Simulation summary

Within r2SCAN+rVV10 with HSE06 band edges, the RuB₂(110)/cubic ZnS(100) interface (remark: this method failed a lab check: a barrier's change between two metals on one substrate) is found to have an n-type Schottky barrier height of 1.77 eV and a p-type Schottky barrier height of 1.63 eV. a ferroelectric orthorhombic HfO₂(100)/ZnP₂(001) heterostructure was studied in r2SCAN+rVV10 with HSE06 band edges, where its hole barrier from the film into the substrate equals -3.14 eV and its electron barrier from the substrate into the film equals 0.772 eV. Within r2SCAN+rVV10, the interface between Rh(001) and Y₂SiO₅(001) (remark: this method failed a lab check: a work of adhesion's change between two substrates) is found to have a W_sep of 1.34 J m⁻², a W_ad (capped at 2γ_metal) of 1.34 J m⁻² and a contact angle (CA) of 124 deg. CdS(101̄0) with a Zr₅Si₃ overlayer was studied in r2SCAN with HSE06 band edges (remark: this method failed a lab check: a barrier's change between two contacts on one III–V crystal; this method failed a lab check: a barrier's change between two nitrides or other such compounds on Si or Ge), where its n-type Schottky barrier height equals 0.194 eV and its p-type Schottky barrier height equals 1.97 eV. Within r2SCAN+rVV10, BaMg₂Sb₂(101̄1) on top of SrSi₆N₈(100) is found to have a W_sep of 1.35 J m⁻², a minimum interfacial distance of 2.03 angstrom and an interfacial dipole of -1.60 eV. Within DFT-r2SCAN, TiTa3Fe4Sb4 [P-43m] is found to have a compression modulus of 171 GPa. a SnS₂/WSSe van der Waals heterostructure was studied in r2SCAN+rVV10 with HSE06 band edges (remark: this method failed a lab check: barrier for holes), where its hole barrier from the bottom layer into the top layer equals 2.11 eV. Within r2SCAN+rVV10, Ti₈C₅(0001) on top of La₂Si₂O₇(001) is found to have a minimum interfacial distance of 1.83 angstrom and an interfacial dipole of 0.979 eV. CaTe(100) on top of Te(101̄0) was studied in r2SCAN+rVV10, where its W_sep equals 0.355 J m⁻², its minimum interfacial distance equals 3.34 angstrom and its interfacial dipole equals -0.215 eV. Within DFT-r2SCAN, monoclinic Zr₁₈Mo₈B₃ [No. 12] is found to have a compression modulus of 136 GPa. Ca(100) on top of WO₃(001) was studied in r2SCAN+rVV10, where its minimum interfacial distance equals 2.24 angstrom and its interfacial dipole equals -3.12 eV. Within r2SCAN+rVV10, Ti₅Si₄(001) on top of BaZrO₃(100) (remark: this method failed a lab check: work of separation) is found to have a W_sep of 1.86 J m⁻². Within r2SCAN+rVV10 with HSE06 band edges, P3121 GaPO4(0001) on R-3c Ga2O3(0001) is found to have a hole barrier from the film into the substrate of -0.809 eV and an electron barrier from the substrate into the film of 1.27 eV. SrTiO₃(110) on top of SrNb₂O₆(010) was studied in r2SCAN+rVV10, where its W_sep equals 2.05 J m⁻², its minimum interfacial distance equals 2.00 angstrom and its interfacial dipole equals 0.225 eV. Within r2SCANh, Rb2K2Ge9 [I4mm] is found to have a calculated bandgap of 1.76 eV. Within r2SCAN+rVV10 with HSE06 band edges, an Au₂O₃(110)/Ge(100) heterostructure is found to have a hole barrier from the film into the substrate of -1.18 eV and an electron barrier from the substrate into the film of 0.649 eV. the Sn₀.₁₂₅Ge₀.₈₇₅/Ge₀.₇₅Si₀.₂₅ interface on Ge(001) was studied in HSE06+SOC, where its electron barrier from the first layer into the second layer equals -0.000226 eV, its hole barrier from the first layer into the second layer equals 0.405 eV and its calculated bandgap of the second layer equals 0.788 eV. Within r2SCAN+rVV10 with HSE06 band edges, F-43m AlP(110) on I-42d CuGaS2(110) is found to have a hole barrier from the film into the substrate of -0.112 eV and an electron barrier from the substrate into the film of -0.0306 eV. MgO₂H₂(0001) on top of B₆O(0001) was studied in r2SCAN+rVV10, where its W_sep equals 0.278 J m⁻², its minimum interfacial distance equals 2.32 angstrom and its interfacial dipole equals -0.777 eV. Within r2SCAN+rVV10 with HSE06 band edges, P-3m1 SnS2(0001) on P63mc MgTe(10-10) is found to have a hole barrier from the film into the substrate of -1.43 eV and an electron barrier from the substrate into the film of -2.26 eV. Within G₀W₀@r2SCAN (with r2SCAN's spin-orbit coupling added), tetragonal BeGa₂SiAs₄ [No. 121] is found to have a smallest direct bandgap in single-shot GW (G₀W₀) with spin–orbit effects of 1.97 eV and a calculated energy difference between the lowest direct and fundamental quasiparticle gaps (G₀W₀ including spin–orbit coupling) of 0.05 eV. Within r2SCAN+rVV10, rhombohedral LaAlO₃(011̄2) on top of SrWO₄(001) is found to have a minimum interfacial distance of 2.38 angstrom. CaS(100) on top of Cu₃TaSe₄(100) was studied in r2SCAN+rVV10, where its minimum interfacial distance equals 2.19 angstrom. Within r2SCAN+rVV10, AgCl(110) on top of SiGe(110) is found to have a W_sep of 1.51 J m⁻², a minimum interfacial distance of 2.16 angstrom and an interfacial dipole of 0.200 eV.